DFT results

[r2SCAN+U] CeIn3Cl6 (space group P21/c, monoclinic): magnetic polarization J = 0.036 T
[r2SCAN] MgNi2 (space group Fd-3m, cubic): magnetic polarization J = 0.18 T, spin polarization at the Fermi level = -34 %
[r2SCAN] CsEuTe3O8 (space group P-1): magnetic polarization J = 0.30 T
[r2SCAN+rVV10] Y6Te3Se2 (space group R-3m): magnetic polarization J = 0.012 T, spin polarization at the Fermi level = 21 %
[r2SCAN+U] Sr2FeSnO6 (space group Fm-3m, cubic): magnetic polarization J = 0.37 T, spin polarization at the Fermi level = 100 %
[r2SCAN+U+rVV10] K3MnCl6 (space group P21/c, monoclinic): magnetic polarization J = 0.17 T
[r2SCAN] Mn2Ni3Pd3 (space group Pmmm, orthorhombic): magnetic polarization J = 1.21 T, spin polarization at the Fermi level = -50 %
[r2SCAN] TiNi15Zn4 (space group P4/mmm, tetragonal): magnetic polarization J = 0.31 T, spin polarization at the Fermi level = -62 %
[r2SCAN] Y5Zn2Se2 (space group Cmce, orthorhombic): magnetic polarization J = 0.041 T, spin polarization at the Fermi level = 35 %
[r2SCAN] Rb6RuF12 (space group R-3): magnetic polarization J = 0.10 T
[r2SCAN+rVV10] C6H14CuN4O12 (space group P-1, triclinic): magnetic polarization J = 0.037 T
[r2SCAN] Sr8In2Ge (space group C2/m, monoclinic): magnetic polarization J = 0.052 T, spin polarization at the Fermi level = 87 %
[r2SCAN] Ba4AlGe3 (space group Pmm2, orthorhombic): magnetic polarization J = 0.031 T, spin polarization at the Fermi level = -28 %
[r2SCAN] Sc6Au2CO (space group Fm-3m): magnetic polarization J = 0.11 T, spin polarization at the Fermi level = -67 %
[r2SCAN+U] CdUMoO6 (space group P42nm): magnetic polarization J = 0.19 T
[r2SCAN+U] MnWMoO6 (space group Pc, monoclinic): magnetic polarization J = 0.34 T
[r2SCAN] RaLaZnAmO5 (space group Fmmm, orthorhombic): magnetic polarization J = 0.51 T
[r2SCAN] La12Co6Ag (space group Im-3, cubic): magnetic polarization J = 0.015 T, spin polarization at the Fermi level = -3 %
[r2SCAN] Nb4Cr5MnFe2 (space group Amm2, orthorhombic): magnetic polarization J = 0.13 T, spin polarization at the Fermi level = -12 %
[r2SCAN+U] Cs2PuO2Br4 (space group P21/c, monoclinic): magnetic polarization J = 0.075 T
[r2SCAN] Sr2Ca17 (space group R-3m, rhombohedral): magnetic polarization J = 0.011 T, spin polarization at the Fermi level = -2 %
[r2SCAN] PaZr4S8 (space group R-3m, rhombohedral): magnetic polarization J = 0.026 T, spin polarization at the Fermi level = 8 %
[r2SCAN+U] MoO2 (molybdenum dioxide) (space group Fm-3m, cubic): magnetic polarization J = 0.77 T
[r2SCAN] Ba7La (space group Fm-3m, cubic): magnetic polarization J = 0.027 T, spin polarization at the Fermi level = 67 %
[r2SCAN+U] Ca2MnGeO6 (space group P21/c): magnetic polarization J = 0.34 T
[r2SCAN] BaPtAl2 (space group R-3m, rhombohedral): magnetic polarization J = 0.076 T, spin polarization at the Fermi level = 38 %
[r2SCAN] CaGe2NbO7 (space group C2, monoclinic): magnetic polarization J = 0.081 T
[r2SCAN+rVV10] Cs4U3NpS12 (space group Im-3m, cubic): magnetic polarization J = 0.020 T
[r2SCAN] Gd3Am2O10 (space group C2/m): magnetic polarization J = 1.69 T, spin polarization at the Fermi level = 100 %
[r2SCAN] La2MgGa3 (space group Fmmm, orthorhombic): magnetic polarization J = 0.024 T, spin polarization at the Fermi level = 11 %
[r2SCAN] YSc3 (space group P63/mmc): magnetic polarization J = 0.30 T, spin polarization at the Fermi level = -7 %
[r2SCAN] La2RuSn2 (space group C2/m, monoclinic): magnetic polarization J = 0.035 T, spin polarization at the Fermi level = 20 %